| formula | space group | functional | result |
|---|---|---|---|
| TcSb2 | Pnnm, #58 | DFT (r2SCAN) | net spin moment 0.33 Bohr magnetons per atom |
| MgFe2 | Fd-3m, #227 | DFT (r2SCAN) | K_0 94 GPa |